Calculated properties

Q: What does DFT (PBE) give for Ba3PbMn4O12 (P-3m1, #164) (remark: not the ground state; doubtful)?
A: The electron effective mass is 0.48 m_e.